According to PBE0-D3(BJ)//ωB97X-D3(BJ), gaseous CoCp(C2H4)2⁺ (doublet, cation of: (cyclopentadienyl)bis(ethylene)cobalt) has an electronic energy of the quartet relative to the doublet of 0.28 eV.
According to harmonic transition-state theory on rev-vdW-DF2, the reaction N2H4* + O* → NH2NH* + OH* on Ru(10-15) (remark: this method missed its lab check on barriers; the barrier may be too low, as DFT didn't follow the whole path) has a log10 of the forward rate constant in s⁻¹ at 200 °C, per site at unit coverages of 6.3, a log10 of the forward rate constant in s⁻¹ at 300 °C, per site at unit coverages of 7.3, a log10 of the forward rate constant in s⁻¹ at 400 °C, per site at unit coverages of 8.1 and a log₁₀(k_−1/s⁻¹), reverse step, per site with θ = 1 for each reacting adsorbate, T = 300 °C of 6.0.
At the transition-state theory on optB88-vdW//r2SCAN+rVV10 level, the reaction Hf(NMe2)4 → HfC8H24N4(H)* (in which the surface's O-H bond parts, with what it took from the surface in brackets; Hf(NMe2)4 = tetrakis(dimethylamido)hafnium) at a full inhibitor layer of 1,2,4-triazole (bound by triazole + OH* → C2H2N3* + H2O; 4.2 per nm²) on a-HfO₂ with an OH site density of 6.7 sites/nm² (1.19 nm² cell, gas at 10 Pa) (remark: not checked against measurements; one patch of a glass that a learned potential made; with estimated vibrations) shows an Arrhenius activation energy of the surface reaction starting from the adsorbed state at 250 °C of 0.50 eV, a lg(k/s⁻¹) for the reaction starting from the adsorbed state, 250 °C of 8.3, a log10 k_r (reverse reaction, k_r in s⁻¹) at 250 °C of 4.8 and a log10 of the forward turnover frequency in s⁻¹ at 250 °C, neglecting the reverse reaction of 3.9.
According to RPBE on rescaled r2SCAN geometries, F trapped at a vacancy of Si in TiSi2 (Cmcm) (the lowest of the inequivalent Si sites, F next to 3 Ti and 3 Si, including the vacancy's formation, F taken from F2 gas, removed Si referred to the pure element) (remark: not checked against measurements) has an E_sol (no ZPE) of -0.83 eV and a dissolution energy with r2SCAN zero-point correction of -0.81 eV.
According to r2SCAN+rVV10, H2 adsorbed on methylated amorphous SiO2 (a model of SiOCH), with 2.8 Si-CH3 and 1.4 OH per nm², carrying the product of O-H* + Ru(dmbd)(CO)3 → O-Ru(CO)3(dmbd·H)* (1.45 nm² cell) (remark: not checked against measurements; one patch of a glass that a learned potential made; the slab may have a lower form) has a molecular E_ads, negative for exothermic adsorption of -0.07 eV.
According to ωB97X-D3(BJ), gaseous ZnEt⁺ (singlet, cation of: ethylzinc) has a zero point energy (ZPE) of 1.765 eV, a lowest harmonic vibrational frequency of 226 1/cm and a highest harmonic vibrational frequency of 3190 1/cm.
At the PBEsol on HSE06 geometries level, a V_Si center in hafnon (hafnium orthosilicate) (charge +1, spin 3/2, about Cs symmetry, nucleus: O with 1 O at 1.31 Å and 2 Hf at 2.21 to 2.84 Å, 6.54 Å from the atom with the most spin) (remark: this charge is never the stable one; a lower, rearranged state exists; the state is in doubt; the ground state is unsure) shows a ¹⁷O isotropic hyperfine coupling constant of -5.87 MHz, a uniaxial hyperfine constant b of the oxygen-17 nucleus (A∥ = a + 2b) of -27.9 MHz and a net spin within the atom's Voronoi cell of 0.500 electrons.
At the HSE06 (relaxed in HSE06) + transition-state theory with r2SCAN prefactors level, V_O in a-In-Ga-Zn-O (In:Ga:Zn = 5:1:6) (mean over samples) (remark: a learned potential made the glass; not checked against measurements) shows a log10 of the defect diffusivity in cm²/s, charge +2, 100 °C of -18.2, a log10 of the defect diffusivity in cm²/s, charge +2, 200 °C of -14.6, a log10 of the defect diffusivity in cm²/s, charge +2, 300 °C of -12.3 and a log10 of the defect diffusivity in cm²/s, charge +2, 400 °C of -10.7.